[DFT-r2SCAN] TiV2O7(100) slab [Pa-3]: surface formation energy = 0.4 J/m2
[DFT-HSE06] Hf2ZrN4 [Cmcm]: calculated lowest direct bandgap = 1.00 eV
[DFT-HSE06] Ag3NbTe4 [P-43m]: calculated band gap = 1.6 eV
[DFT-r2SCAN] Li2LaZn2Si2 [R-3m]: theoretical density = 4.48 g/cc, energy relative to the most stable decomposition products = -29 meV/atom, cohesive energy Ec = 3.29 eV per atom, Fermi-level density of states = 0.20 per eV per atom
[DFT-r2SCAN] V8Mn2Fe [C2/m]: theoretical density = 6.81 g/cc, energy relative to the most stable decomposition products = 81 meV/atom, cohesive energy Ec = 4.44 eV per atom, Fermi-level density of states = 0.80 per eV per atom
[r2SCAN+U] La2Mo2O7 [Pnnm]: shear modulus = 68 GPa, elastic modulus = 174 GPa
[r2SCAN+U] Ni2Ge3O8 [C2/m]: net magnetization = 0.0 μ_B/atom
[DFT-r2SCAN] HfTaV4 [F-43m]: V/N = 16 Å³ per atom